Simulation summary

1. thiourea (thiocarbamide) (space group Pnma), under 8 GPa pressure: SG4 (remark: doubtful) orientationally averaged effective hole mass (harmonic average) 0.954 m_e
2. SnHgSe2 (space group Cm): HSE computed band gap Eg 0.00 eV
3. Y7LuC3N (space group R3m), at 1.5 GPa: GGA-PBEsol average DOS within approximately ±0.4 eV of the Fermi level 0.789 states/eV per atom
4. Rb2LaSbTe3S (space group Pm): HSE (remark: doubtful) conduction-band effective mass 0.31 m_e